Zn<sub>4</sub>SiAs<sub>4</sub> [No. 215] was studied in HSE06, where its theoretical bandgap equals 0.0 eV. TiGe2 [P6222] (spin-orbit: if heavy) was studied in isotropic Eliashberg theory in r2SCAN, where its isotropic Eliashberg T<sub>c</sub> equals 0.3 K. ScSbO4 [I41md] was studied in r2SCAN, Reuss's bound at 300 K, where its bulk modulus in the Reuss approximation at T = 300 K from the r2SCAN meta-GGA equals 184.2 GPa. Within r2SCAN, tetragonal SrCdO2 [I4_1/amd] is found to have a bulk modulus of 112 GPa. Within r2SCAN, the (110) surface of NaAu<sub>3</sub>Hf<sub>2</sub>O<sub>6</sub> [No. 12] is found to have a surface energy γ of 0.8 J m⁻². SrAl<sub>2</sub>O(BO<sub>3</sub>)<sub>2</sub> [No. 155] was studied in PBE0, where its theoretical smallest direct gap equals 7.18 eV, its mass per unit volume equals 2.73 g cm⁻³ and its formation energy ΔE<sub>cp</sub> relative to the most competing phases equals 5 meV per atom. Within HSE06, KCaVO<sub>4</sub> [No. 2] (spin polarization neglected) is found to have a theoretical bandgap of 5.7 eV. Within r2SCAN, the (151) surface of Sc2Si3 [Fdd2] is found to have a surface energy γ of 1.2 J m⁻². AlTaO<sub>4</sub> [No. 12] was studied in r2SCAN, where its bulk modulus equals 202 GPa. LaPd2Cd3 [P6/mmm] was studied in PBEsol, where its bulk modulus equals 95 GPa. Within r2SCAN, L12 ScGa<sub>3</sub> is found to have a current spin polarization P (majority minus minority) of 0.00 %, a minimum plasma frequency over all directions of 7.16 eV, a largest principal plasma frequency of 7.16 eV, a ρλ product of 9.3 10⁻¹⁶ Ω m², a best-axis ρλ product of 9.3 10⁻¹⁶ Ω m² and a resistivity–mean free path product along the least favorable axis of 9.3 10⁻¹⁶ Ω m². Al<sub>2</sub>SnTe [No. 122] was studied in r2SCAN, where its G equals 26 GPa and its Young's modulus equals 66 GPa. Within r2SCAN+rVV10, NaGa(CN<sub>2</sub>)<sub>2</sub> [No. 62] is found to have a G of 23 GPa and a Young's modulus of 59 GPa. CaGdTiTaO7 [Imma] was studied in r2SCAN, where its mass per unit volume equals 6.56 g cm⁻³, its formation energy ΔE<sub>cp</sub> relative to the most competing phases equals 4 meV per atom and its cohesive energy (E<sub>coh</sub>) equals 6.99 eV/atom. The (01-11) surface of Na<sub>2</sub>SO<sub>3</sub> [No. 147] was studied in r2SCAN+rVV10, where its surface energy γ equals 0.6 J m⁻². Cu<sub>2</sub>NiV<sub>2</sub>O<sub>8</sub> [No. 14] was studied in r2SCAN, where its mass per unit volume equals 4.91 g cm⁻³, its formation energy ΔE<sub>cp</sub> relative to the most competing phases equals 20 meV per atom and its cohesive energy (E<sub>coh</sub>) equals 5.21 eV/atom.